Simulation summary

## the reaction Ir(CH2CHCH2)2* → Ir(CH2CHCH2)* + CH2CHCH2* on Ir(100)
harmonic transition-state theory on r2SCAN+rVV10//rev-vdW-DF2 results
remark: the same calculation in rev-vdW-DF2 missed its lab check on barriers; close to its periodic image, so may depend on the cell's size; an earlier saddle may be higher
log₁₀ of the forward rate constant k_f (s⁻¹) at 200 °C: 10.2
log₁₀ of the forward rate constant k_f (s⁻¹) at 300 °C: 10.5
log₁₀ of the forward rate constant k_f (s⁻¹) at 400 °C: 10.8
log10 of the reverse rate constant in s⁻¹ at 300 °C, per site at unit coverages: 8.4

## reaction Rh(hfac)(CO)2* → Rh(hfac)(CO)* + CO* on Rh(211) precovered with 5.6 Al per nm², 1.78 nm² cell, hfac: hexafluoroacetylacetonate
harmonic transition-state theory on optB88-vdW//rev-vdW-DF2 results
remark: the same calculation in rev-vdW-DF2 missed its lab check on clean surfaces' barriers; it may split as it lands; may be too fast, as any rise to the separated fragments isn't counted
log₁₀ of the forward rate constant k_f (s⁻¹) at 200 °C: 10.1
log₁₀ of the forward rate constant k_f (s⁻¹) at 300 °C: 10.6
log₁₀ of the forward rate constant k_f (s⁻¹) at 400 °C: 10.9

## reaction Ru(cymene)(chd)* + O* → Ru(cymene)* + cyclo[CH(O)CH2CH2CHCHCH]* on Ru(10-15), chd: 1,3-cyclohexadiene, cymene: p-cymene
harmonic transition-state theory on rev-vdW-DF2 results
remark: this method missed its lab check on barriers; an adsorbate's ring lies on the surface, and has nearly left its metal; the barrier may be far too high, as the path may not begin at the reactant's lowest pose; only an estimate, as no saddle converged
log10 of the site-normalized forward rate constant in s⁻¹ at unit coverages, 200 °C: -3.9
log10 of the site-normalized forward rate constant in s⁻¹ at unit coverages, 300 °C: -0.8
log10 of the site-normalized forward rate constant in s⁻¹ at unit coverages, 400 °C: 1.4
log10 of the reverse rate constant in s⁻¹ at 300 °C, per site at unit coverages: 5.5

## decomposition of surface-bound CCHCH2CHCCH2CH2CO to surface-bound CCHCH2CHCCHCH2CO and hydrogen adatom on Pt(111)
harmonic transition-state theory on RPBE//rev-vdW-DF2 results
log₁₀ of the forward rate constant k_f (s⁻¹) at 200 °C: 2.6
log₁₀ of the forward rate constant k_f (s⁻¹) at 300 °C: 4.5
log₁₀ of the forward rate constant k_f (s⁻¹) at 400 °C: 5.8
log10 of the reverse rate constant in s⁻¹ at 300 °C, per site at unit coverages: 4.4

## dissociation of adsorbed CH3CO into adsorbed CH2CO and H on the Al/Ru-terminated RuAl(110) surface
harmonic transition-state theory on RPBE//rev-vdW-DF2 results
log₁₀ of the forward rate constant k_f (s⁻¹) at 200 °C: 7.7
log₁₀ of the forward rate constant k_f (s⁻¹) at 300 °C: 8.6
log₁₀ of the forward rate constant k_f (s⁻¹) at 400 °C: 9.2
log10 of the reverse rate constant in s⁻¹ at 300 °C, per site at unit coverages: 9.0

## dissociation of adsorbed Si3H8 into adsorbed SiH3SiH2 and SiH3 on the Ni/Si-terminated NiSi(111) surface bearing 1.7 CH2CHCH2 per nm², supercell area of 1.16 nm²
harmonic transition-state theory on optB88-vdW//rev-vdW-DF2 results
remark: the same calculation in rev-vdW-DF2 missed its lab check on clean surfaces' barriers; getting through the layer probably has a higher barrier; the saddle is mainly another motion than the bond's breaking
log₁₀ of the forward rate constant k_f (s⁻¹) at 200 °C: 6.0
log₁₀ of the forward rate constant k_f (s⁻¹) at 300 °C: 6.8
log₁₀ of the forward rate constant k_f (s⁻¹) at 400 °C: 7.3
log10 of the reverse rate constant in s⁻¹ at 300 °C, per site at unit coverages: -3.5
log10(reaction probability per collision from the gas) at 300 °C, site blocking by the layer ignored: -3.4

## the reaction SiH3SiH* → SiH3* + SiH* on Co/Si-terminated CoSi2(110)
harmonic transition-state theory on RPBE//rev-vdW-DF2 results
remark: the barrier may be far too high, as the path may not begin at the reactant's lowest pose
log₁₀ of the forward rate constant k_f (s⁻¹) at 200 °C: 4.0
log₁₀ of the forward rate constant k_f (s⁻¹) at 300 °C: 5.8
log₁₀ of the forward rate constant k_f (s⁻¹) at 400 °C: 7.0
log10 of the reverse rate constant in s⁻¹ at 300 °C, per site at unit coverages: 3.5

## surface step Al(CH3)3F* → Al(CH3)2F* + CH3* on Al-terminated ZrAl3(110) with the D0₂₃ structure
harmonic transition-state theory on r2SCAN+rVV10//rev-vdW-DF2 results
remark: the same calculation in rev-vdW-DF2 missed its lab check on barriers; no saddle was found on the path
log₁₀ of the forward rate constant k_f (s⁻¹) at 200 °C: 9.9
log₁₀ of the forward rate constant k_f (s⁻¹) at 300 °C: 10.5
log₁₀ of the forward rate constant k_f (s⁻¹) at 400 °C: 11.0
log10 of the reverse rate constant in s⁻¹ at 300 °C, per site at unit coverages: 6.1

## the reaction MoCp2Cl2* → Mo(cyclo[CCHCHCHCH])CpCl2* + H* on Mo(110) precovered with 5.7 CH3 per nm², 1.75 nm² cell
harmonic transition-state theory on r2SCAN+rVV10//rev-vdW-DF2 results
remark: the same calculation in rev-vdW-DF2 missed its lab check on clean surfaces' barriers; an adsorbed state may be short-lived; may be too fast, as any rise to the separated fragments isn't counted
log₁₀ of the forward rate constant k_f (s⁻¹) at 200 °C: 11.2
log₁₀ of the forward rate constant k_f (s⁻¹) at 300 °C: 11.6
log₁₀ of the forward rate constant k_f (s⁻¹) at 400 °C: 11.9

## the reaction SiBr3I* → SiBr2I* + Br* on Mo/Si-terminated tetragonal MoSi2(110)
harmonic transition-state theory on rev-vdW-DF2 results
remark: this method missed its lab check on barriers; the barrier may be too low, as DFT didn't follow the whole path
log₁₀ of the forward rate constant k_f (s⁻¹) at 200 °C: 9.1
log₁₀ of the forward rate constant k_f (s⁻¹) at 300 °C: 9.6
log₁₀ of the forward rate constant k_f (s⁻¹) at 400 °C: 10.0
log10 of the reverse rate constant in s⁻¹ at 300 °C, per site at unit coverages: 3.1
log10 of the reaction probability per incident gas molecule at 300 °C: 0.0

## reaction cyclo[C(CH)CCHCHCH]* → cyclo[C(CH)CCCHCH]* + H* on Al-terminated Ni2Al3(10-11)
harmonic transition-state theory on rev-vdW-DF2 results
remark: this method missed its lab check on barriers
log₁₀ of the forward rate constant k_f (s⁻¹) at 200 °C: 1.0
log₁₀ of the forward rate constant k_f (s⁻¹) at 300 °C: 3.1
log₁₀ of the forward rate constant k_f (s⁻¹) at 400 °C: 4.6
log10 of the reverse rate constant in s⁻¹ at 300 °C, per site at unit coverages: 2.3